Calculated properties

O-doped GaP (F-43m, 6.25% of P sites substituted, 1.5×10²¹ cm⁻³), neutral dopants arranged periodically, fixed undoped r2SCAN cell, without spin-orbit interaction; LAK on r2SCAN geometries (remark: not checked against measurements); undoped-host L-valley offset E_L − E_c: 0.234 eV; energy of the Γ valley above the CBM (undoped): 0.657 eV
Al-site-doped AlSb (F-43m) with 5.4×10²⁰ C atoms per cm³ (3.12% of that sublattice), ordered doping with neutral centers, lattice parameters constrained to undoped r2SCAN+rVV10 values, excluding spin-orbit coupling; TASK on r2SCAN geometries (remark: not checked against measurements); undoped-host L-valley offset E_L − E_c: 0.373 eV; doping shift ΔE_L − ΔE_c of the CB valley at L relative to the band edge: 0.007 eV; energy of the Γ valley above the CBM (undoped): 0.956 eV; doping-induced shift of the Γ valley relative to the conduction band edge: -0.094 eV
GaP (F-43m) with Sn on 6.25% of the Ga sites (1.5×10²¹ cm⁻³), periodic array of neutral dopants, at the undoped r2SCAN lattice, no spin-orbit coupling; TASK on r2SCAN geometries (remark: not checked against measurements); undoped-host L-valley offset E_L − E_c: 0.239 eV; doping shift ΔE_L − ΔE_c of the CB valley at L relative to the band edge: 0.041 eV; energy of the Γ valley above the CBM (undoped): 0.808 eV; doping-induced shift of the Γ valley relative to the conduction band edge: -0.006 eV
Ge-site-doped SiGe (F-43m) with 2.2×10²⁰ N atoms per cm³ (0.926% of that sublattice), ordered alloy phase, neutral dopant superlattice, r2SCAN cell parameters of the undoped host, 3m symmetry at the dopant, SOC excluded; DFT-r2SCAN (remark: not checked against measurements); undoped-host L-valley offset E_L − E_c: 0.421 eV; doping shift ΔE_L − ΔE_c of the CB valley at L relative to the band edge: 0.003 eV
GaP (F-43m) with Se on 6.25% of the P sites (1.5×10²¹ cm⁻³), periodic array of neutral dopants, at the undoped r2SCAN lattice, no spin-orbit coupling; LAK on r2SCAN geometries (remark: not checked against measurements); undoped-host L-valley offset E_L − E_c: 0.234 eV; doping shift ΔE_L − ΔE_c of the CB valley at L relative to the band edge: 0.008 eV; energy of the Γ valley above the CBM (undoped): 0.657 eV; doping-induced shift of the Γ valley relative to the conduction band edge: -0.071 eV
Al-site-doped AlSb (F-43m) with 2.7×10²⁰ Si atoms per cm³ (1.56% of that sublattice), ordered doping with neutral centers, lattice parameters constrained to undoped r2SCAN+rVV10 values, excluding spin-orbit coupling; TASK on r2SCAN geometries (remark: not checked against measurements); undoped-host L-valley offset E_L − E_c: 0.373 eV; energy of the Γ valley above the CBM (undoped): 0.956 eV